First-principles data

monoclinic Sr$_5$Ge$_2$N$_6$ [#15] was studied in r2SCAN, where its Sr RMS displacement per axis at 0 K equals 0.044 angstrom, its Ge RMS displacement per axis at 0 K equals 0.036 angstrom and its N RMS displacement per axis at 0 K equals 0.061 angstrom.
tetragonal NaRbO [#129] was studied in r2SCAN, where its average on-site IFC (Rb) equals 43 N/m, its average on-site IFC (Na) equals 68 N/m and its average on-site IFC (O) equals 65 N/m.
beta-Rh$_2$As was studied in r2SCAN, where its E$_f$ equals -0.42 eV atom⁻¹.
rhombohedral VCrMn$_2$Se$_6$ [#146] (at 600 K) was studied in r2SCAN (remark: metallic, and in good metals electrons carry most of the heat; the lattice part leaves out scattering by electrons, so may be too high), where its single-grain lattice thermal conductivity κ$_l$ (a axis, 100 nm grain) equals 1.7 W/(m·K), its intragrain lattice thermal conductivity along b for a grain size of 100 nm equals 1.7 W/(m·K) and its intragranular κ$_{lat}$ along the c axis (grain size 100 nm) equals 2.3 W/(m·K).